DFT results

GeSi2O6 (space group C2, #5) was studied in rigid-ion Morse (force field), where its cell volume per atom equals 14 A^3/atom.